Ge diffusion along the Σ5 (310)[001] symmetric tilt grain boundary in fcc Au by DFT (PBEsol) (remark: the same calculation in r2SCAN missed its lab check) => energy difference between the substitutional Ge–vacancy pair on Au sites and the most stable state of Ge there 0.14 eV